Computed values

PBEsol gives hexagonal VMoN2 (P-6m2) a ΔH_f of -0.96 eV atom⁻¹.
BEEF-vdW gives tetragonal Mg2Y3Ag (P4/mmm) (remark: doubtful: it includes the strain energy of another functional's geometry) a ΔH_f of -0.17 eV atom⁻¹.